## hexagonal InN, Ta-for-In substitution (TaIn), defect charge +2, concentration 1e20 cm⁻³, carrier-phonon scattering not included
HSE06 (partly with r2SCAN force constants) + T-matrix and Boltzmann transport results
remark: the same calculation in r2SCAN missed its lab check on dopants that give free carriers; the defect's scattering is probably a little low; from a small supercell, whose images affect the defect strongly
mean phonon-defect scattering rate (0.5 THz): 0.012 ns⁻¹
mean phonon-defect scattering rate (1 THz): 0.21 ns⁻¹
mean phonon-defect scattering rate (1.5 THz): 1.2 ns⁻¹
mean phonon-defect scattering rate (2 THz): 4.2 ns⁻¹
mean phonon-defect scattering rate (3 THz): 21 ns⁻¹
mean phonon-defect scattering rate (4 THz): 26 ns⁻¹

## monoclinic HfO2 (space group P21/c), Mn on Hf's site, charge -2, 5 unpaired electrons, no free-carrier scattering, 1e20 defects/cm³
r2SCAN + T-matrix and Boltzmann transport results
remark: this method missed its lab check on dopants that give free carriers; the defect's scattering is probably a little low; leaves out scattering by the defect's spin or reorientation; the host's anharmonic force constants fit less well than usual
mean phonon-defect scattering rate (1.5 THz): 3.3 ns⁻¹
mean phonon-defect scattering rate (2 THz): 10 ns⁻¹
mean phonon-defect scattering rate (3 THz): 36 ns⁻¹
mean phonon-defect scattering rate (4 THz): 58 ns⁻¹
mean phonon-defect scattering rate (6 THz): 49 ns⁻¹
mean phonon-defect scattering rate (8 THz): 90 ns⁻¹

## diamond-cubic Ge (space group #227), Na at a substitutional site (NaGe), defect charge -3, off-center Na resembling an interstitial next to a vacancy, scattering by free carriers excluded, 1e20 defects per cm³
PBEsol (partly with r2SCAN force constants) + T-matrix and Boltzmann transport results
remark: the same calculation in r2SCAN missed its lab check on dopants that give free carriers; from a small supercell, whose images affect the defect strongly; the host's gap nearly or wholly closes in this functional; rough, as an atom is too loosely held to be harmonic; sensitive to a small gap between the defect's levels
mean phonon-defect scattering rate (0.5 THz): 0.41 ns⁻¹
mean phonon-defect scattering rate (1 THz): 11 ns⁻¹
mean phonon-defect scattering rate (1.5 THz): 190 ns⁻¹
mean phonon-defect scattering rate (2 THz): 110 ns⁻¹
mean phonon-defect scattering rate (3 THz): 93 ns⁻¹
mean phonon-defect scattering rate (4 THz): 100 ns⁻¹

## rhombohedral ZnInGaO4 (space group #160), Nb-for-Zn substitution (NbZn), ordered approximant, net defect charge +3 e, 1×10²⁶ defects/m³, e-ph scattering omitted
PBEsol (partly with r2SCAN force constants) + T-matrix and Boltzmann transport results
remark: the same calculation in r2SCAN missed its lab check on dopants that give free carriers; the defect's scattering is probably a little low; the real, disordered material conducts heat much less well
mean phonon-defect scattering rate (0.5 THz): 0.059 ns⁻¹
mean phonon-defect scattering rate (1 THz): 1.5 ns⁻¹

## MgO (space group Fm-3m), Re on Mg's site, charge -1, no free-carrier scattering, 1e20 defects/cm³
HSE06 (partly with r2SCAN force constants) + T-matrix and Boltzmann transport results
remark: the same calculation in r2SCAN missed its lab check on dopants that give free carriers; the defect's scattering is probably a little low
mean phonon-defect scattering rate (2 THz): 7.1 ns⁻¹
mean phonon-defect scattering rate (3 THz): 69 ns⁻¹
mean phonon-defect scattering rate (4 THz): 400 ns⁻¹
mean phonon-defect scattering rate (6 THz): 190 ns⁻¹
mean phonon-defect scattering rate (8 THz): 120 ns⁻¹
mean phonon-defect scattering rate (12 THz): 140 ns⁻¹

## cubic C (space group #227), F interstitial (F(i)), defect charge -1, concentration 1e20 cm⁻³, carrier-phonon scattering not included
PBEsol (partly with r2SCAN force constants) + T-matrix and Boltzmann transport results
remark: the same calculation in r2SCAN missed its lab check on dopants that give free carriers; from a small supercell, whose images affect the defect strongly; rough, as an atom is too loosely held to be harmonic
mean phonon-defect scattering rate (4 THz): 2.8 ns⁻¹
mean phonon-defect scattering rate (6 THz): 3.1 ns⁻¹
mean phonon-defect scattering rate (8 THz): 3.0 ns⁻¹
mean phonon-defect scattering rate (12 THz): 15 ns⁻¹
mean phonon-defect scattering rate (16 THz): 92 ns⁻¹
mean phonon-defect scattering rate (24 THz): 110 ns⁻¹

## w-AlN, Cr interstitial (Cr(i)), charge state +3, 3 unpaired electrons, free-carrier scattering neglected, defect concentration 1 × 10²⁰ cm⁻³
r2SCAN + T-matrix and Boltzmann transport results
remark: this method missed its lab check on dopants that give free carriers; the defect's scattering is probably a little low; leaves out scattering by the defect's spin or reorientation
mean phonon-defect scattering rate (2 THz): 0.94 ns⁻¹
mean phonon-defect scattering rate (3 THz): 6.7 ns⁻¹
mean phonon-defect scattering rate (4 THz): 64 ns⁻¹
mean phonon-defect scattering rate (6 THz): 110 ns⁻¹
mean phonon-defect scattering rate (8 THz): 170 ns⁻¹
mean phonon-defect scattering rate (12 THz): 230 ns⁻¹